DFT results

| Formula | Symmetry | Case | Functional | Remark | Electron spin dipole-dipole part of the fine-structure parameter D [MHz] | Absolute value of the rhombic ZFS parameter E (spin-spin part) [MHz] |
|---|---|---|---|---|---|---|
| 4H-SiC | P6$_{3}$mc | (V$_\text{Si}$ + Cl$_\text{C}$) complex, 4H polytype, charge +1, spin 1, on the hexagonal site of Si and the quasi-cubic site of C, about Cs symmetry | DD-PBE0 on HSE06 geometries | such values missed their lab check; not corrected for spin contamination | 1763 | 266 |